Simulation summary

As-site Te (Te_As) (site 2 of 4) in Al3As4B3Sb2 (P3m1) (1 in 12) was studied in PBEsol, where its substitution energy equals 0.7 eV.
Within PET-OMAD-S (machine-learned potential), Nb2Mo3 (P4/mmm) is found to have a formation energy of -0.1 eV per atom.
Pb-site Ga (Ga_Pb) in CdCsKPb (Ama2) (1 in 8) was studied in r2SCAN, where its net spin moment of the cell equals 1 μB and its largest spin moment on one atom equals 0.154 μB.
Within rev-vdW-DF2, CoNiPt2 (Pmm2) is found to have a net magnetic moment of 0.8 μB per atom.
Within r2SCAN, MgPbSe3Sn (C2) is found to have a calculated band gap of 0.6 eV.
an As2CaO8V(1 0 0) slab (C2/m) (4.0 Å film) was studied in HSE06, where its calculated band gap equals 0.3 eV.
an O3Pb2(0 0 1) slab (Pnma) (11.7 Å film) was studied in rev-vdW-DF2 (remark: doubtful: the cells may differ in a second way, such as a distortion that only some of them made, so their differences needn't come from the stated change), where its calculated band gap equals 1.2 eV.
Cl3LiMn (R-3) was studied in DD-RSH-CAM, where its largest spin moment on one atom equals 4.673 μB.
Within MACE-MPA-0 (machine-learned potential), GeNi5 (Cmmm) is found to have a shear modulus (Hill average) of 74.09 GPa, a Young's modulus (Hill average) of 196.8 GPa, a Poisson's ratio (Hill average) of 0.328, a longitudinal speed of sound in a polycrystal of 5.667 km/s, a transverse speed of sound in a polycrystal of 2.865 km/s and an elastic Debye temperature of 427.1 K.
Within r2SCAN-L, In-site Zn (Zn_In) in Ag7Au3In2 (P2/m) (1 in 4) is found to have a density of states within about 0.4 eV of the Fermi level of 0.286 states/eV per atom.
Within HISS, H6K2Si (P-3m1) is found to have a calculated band gap of 3.2 eV.
La5Se4S (I4/mmm) was studied in PET-OMat-S (machine-learned potential), where its volume equals 28 Å³ per atom.
a Mg4RhSc5(1 1 0) slab (P4/mmm) (9.2 Å film) was studied in r2SCAN, where its density of states within about 0.2 eV of the Fermi level equals 1.067 states/eV per atom.
Within PBEsol, a neutral vanadium-on-Ti antisite (site 4 of 4) in N6Ti4VZr (P1) (36-atom cell) is found to have a density of states within about 0.4 eV of the Fermi level of 0.439 states/eV per atom.
Within r2SCAN, Al12CoFe (Amm2) is found to have a density of states within about 0.4 eV of the Fermi level of 0.353 states/eV per atom.
Au3Mg8Rh (C2/m) was studied in r2SCAN, where its mean distance from Rh to its 8 nearest neighbours equals 2.732 Å and its mean distance from Au to its 8 nearest neighbours equals 2.798 Å.
V3Ga2 (P4/mbm) was studied in PET-OMat-S (machine-learned potential), where its shear modulus (Hill average) equals 54.41 GPa, its Young's modulus (Hill average) equals 145.9 GPa, its elastic constant C11 equals 192.1 GPa, its elastic constant C12 equals 180.6 GPa, its elastic constant C13 equals 100.4 GPa and its elastic constant C33 equals 233.3 GPa.
Within BEEF-vdW, Sb substituting for P (4-fold site) in Eu3Cu2Zn2P4 (P-3m1) (1 in 12) is found to have a density of states within about 0.4 eV of the Fermi level of 1.497 states/eV per atom, a spin polarisation near the Fermi level of 97.49 %, a net spin moment of the cell of 63 μB and a largest spin moment on one atom of 6.592 μB.
Within HSE06, the (001) surface of AuAl (P4/nmm) (15.8 Å film) is found to have a density of states within about 0.2 eV of the Fermi level of 0.206 states/eV per atom.
Within PBEsol, neutral Cu in an interstitial position (Cu_i) in Cd5STe4 (Cm) (30-atom cell) (remark: doubtful: the moment doesn't fit the electron count, so bands are partly filled on this k-mesh) is found to have a net spin moment of the cell of 0.631 μB and a largest spin moment on one atom of 0.043 μB.
Al3Rh2Ru (P4/mmm) was studied in HSEsol, where its density of states within about 0.4 eV of the Fermi level equals 0.197 states/eV per atom.
Within MACE-MPA-0 (machine-learned potential), BaGa2In2Sn4Sr5 (C2) is found to have a volume of 33 Å³ per atom.
Nb-site Bi (Bi_Nb) in Hf2NbS3Te3 (P3m1) (1 in 4) was studied in OFR2, where its density of states within about 0.4 eV of the Fermi level equals 0.342 states/eV per atom.
The neutral Rh vacancy (V_Rh) in Mg3Rh4W (I4/mmm) (32-atom cell) was studied in r2SCAN, where its density of states within about 0.4 eV of the Fermi level equals 0.410 states/eV per atom.
Within HSE06, SrCoAsO6 (P312) is found to have a net magnetic moment of 0.2 μB per atom.
a Ca3In4Ni4(0 0 1) slab (I-43m) (3.8 Å film) was studied in LDA, where its density of states within about 0.2 eV of the Fermi level equals 0.809 states/eV per atom.
a PdRh5Y6(0 1 0) slab (Cmmm) (7.2 Å film) was studied in r2SCAN (remark: doubtful), where its density of states within about 0.2 eV of the Fermi level equals 0.515 states/eV per atom.
CuO6Ta2 (Imm2) was studied in r2SCAN, where its largest spin moment on one atom equals 0.665 μB.
Within HSE06, a Cd3S2Se(0 1 0) slab (Cc) (7.3 Å film) is found to have a surface energy of 0.3 J/m².
Within r2SCAN, Ni-site Li (Li_Ni) (next to 4 Cu, 1 Sb and 3 Sn) in Cu3Ni6SbSn2 (P-3m1) (1 in 24) is found to have a density of states within about 0.4 eV of the Fermi level of 0.507 states/eV per atom.
Ir-site Mo (Mo_Ir) in Al3Ir (P63/mmc) (12.5% Mo) was studied in PBEsol+DMFT, where its largest lasting moment of a d shell in the paramagnet equals 0.066 μB and its largest instantaneous moment of a d shell equals 1.645 μB.
The (100) surface of Mg2AgAlS4 (I-42m) (14.2 Å film) was studied in PBEsol+D3(BJ), where its electron affinity equals 4.5 eV.